Simulation summary

[optB88-vdW//r2SCAN+rVV10] amorphous SiO2 with 4.1 OH per nm², carrying the product of O-H* + MoOF4 → O-MoOF3* + HF, H2 adsorbed, 1.45 nm² cell (remark: not checked against measurements; one patch of a glass that a learned potential made; the slab has a lower form): molecular adsorption energy (negative if bound) = -0.15 eV